compound & symmetry & system & theory & remark & result \\
\hline
KCN & P63mc & - & DD-RSH-CAM & - & theoretical Eg 11.44 eV \\
Zn₂OSe & P2₁, no. 4 & - & r2SCAN+rVV10 & - & theoretical density 5.49 g/cm^3; E_compound − E_competing phases 49 meV/atom; cohesive energy 3.43 eV per atom \\
SrZnAl₂S₅ & P2₁, no. 4 & - & r2SCAN & - & ΔHf -1.49 eV per atom \\
CoMnFeCrN₄ & P3m1, no. 156 & - & r2SCAN & - & theoretical Eg 0.00 eV \\
cubic perovskite NaSbO₃ & - & - & DD-RSH-CAM with spin-orbit coupling & - & theoretical difference between the lowest direct and fundamental band gaps (E_dir − Eg) in DD-RSH-CAM 1.26 eV \\
Li₂SiF₆ & P321, no. 150 & - & r2SCAN & - & shear modulus of elasticity 31 GPa; modulus of elasticity 78 GPa \\
GeW₂O₇ & P1, no. 1 & - & r2SCAN+U+rVV10 & - & magnetic moment 0.00 Bohr magnetons per atom \\
Pt₂CrTiO₆ & Cmmm, no. 65 & - & r2SCAN+U & - & ΔHf -1.66 eV per atom \\
Ni₂Cr₂Se₅ & C2/m, no. 12 & - & r2SCAN+rVV10 & - & theoretical density 6.27 g/cm^3; cohesive energy 4.02 eV per atom; electronic density of states at the Fermi level N(EF) 0.056 per eV per atom \\
ZrSn₂O₆ & Pbcn, no. 60 & - & r2SCAN & - & magnetic moment 0.00 Bohr magnetons per atom \\
SrCr3Si & P21/m & - & r2SCAN & - & maximum on-site magnetic moment 2.97 Bohr magnetons; saturation magnetization 0.00 T; magnitude of the spin polarization at the Fermi level 0.00 % \\
TiNbSn₂ & Pmm2, no. 25 & - & r2SCAN & - & cell volume per atom 20.3 Å³ per atom \\
SrMgIn2O5 & C2/m & - & r2SCAN & - & magnetic moment 0.00 Bohr magnetons per atom \\
GaMo₃N₅ & Cm, no. 8 & - & r2SCAN & - & ΔHf -0.50 eV per atom \\
Si6B7P7H36 & R3m & - & r2SCAN & - & ΔHf -0.11 eV per atom \\
BaMo₂O₇ & Cmc2₁, no. 36 & - & r2SCAN & - & ΔHf -2.47 eV per atom \\
NiPd₈Be₇ & Pm3̄m, no. 221 & - & r2SCAN & - & magnetic moment 0.00 Bohr magnetons per atom \\
MgV₂S₃ & R3̄c, no. 167 & double counting: following, bands: pbesol, kelvin: 600 & PBEsol+DMFT at 600 K, paramagnetic & - & DMFT gap in the paramagnetic phase 1.2 eV; max. long-lived local moment mz (DMFT, PM phase) 2.82 Bohr magnetons; largest instantaneous local magnetic moment along one axis from DMFT 2.99 Bohr magnetons \\
Cs₂LiMgInSn₃ & C2/m, no. 12 & - & r2SCAN & - & magnetic moment 0.00 Bohr magnetons per atom \\
ordered Ga₀.₅Al₁.₅O₃ & R3̄, no. 148 & - & r2SCAN & - & ΔHf -2.99 eV per atom \\
Pt4Si & P-421c & - & r2SCAN & - & cell volume per atom 15.0 Å³ per atom \\
La₂Co₄Al & P6̄m2, no. 187 & - & r2SCAN & - & ΔHf -0.03 eV per atom \\
Cu₂MgIn₂S₅ & Cm, no. 8 & - & HSE06, with r2SCAN's spin-orbit correction & - & theoretical energy gap of the cell's light-absorbing material 1.25 eV \\
W2SiO6 & C2/m & - & r2SCAN+rVV10 & - & cell volume per atom 12.7 Å³ per atom \\
SiAs₉ & C2/m, no. 12 & - & DD-r2SCANH with spin-orbit coupling & - & Eg^dir − Eg (DD-r2SCANH) 0.05 eV \\
TlInSe₂ & I4/mcm, no. 140 & - & HSE06+D3 & - & bulk modulus calculated with the HSE06 hybrid functional 34 GPa; G_HSE06 19 GPa; E (HSE06) 47 GPa; average sound velocity 1.76 km/s; smallest directional shear modulus 15.1 GPa \\
CoThCl6 & P2/c & - & r2SCAN+U+rVV10 & the magnetic order is undecided & magnetic moment 0.00 Bohr magnetons per atom \\
ScGa₂CrSe₆ & Cm, no. 8 & - & r2SCAN+rVV10 & - & theoretical density 4.98 g/cm^3; E_compound − E_competing phases 56 meV/atom; cohesive energy 4.03 eV per atom \\
Cr₂WO₅ & C2/c, no. 15 & - & r2SCAN+U & - & bulk modulus B0 203 GPa \\
Rb₃PdO₂ & P4₁2₁2, no. 92 & gap: HSE06, wavelength: 589, thickness: 500 & r2SCAN with independent particles and HSE06's gap, at long wavelengths & - & long-wavelength refractive index (IPA) 1.90; static birefringence Δn (IPA) 0.139 \\
BeB₂C₂ & Cc, no. 9 & - & diffusion Monte Carlo on cohesion (with LDA's fixed nodes) & - & atomisation energy per atom calculated with diffusion QMC 6.29 eV per atom \\
Ti2Fe2Ir2GaGe & P-4m2 & - & r2SCAN & - & bulk modulus B0 188 GPa \\